Computed values

Compound & Space group & System & Functional & Remark & Result \\
\hline
rock-salt zirconium nitride & - & - & GGA-PBE & doubtful & average nearest-neighbour interatomic distance 2.292 Å; average nearest-neighbor distance at the 6-coordinate Zr site 2.292 Å \\
Al8C3Ge3 & C2/m & on the lattice of Al8C3Si3 & GGA-PBEsol & - & average nearest-neighbour interatomic distance 2.086 Å; mean radius of the first coordination shell around the germanium site 2.493 Å \\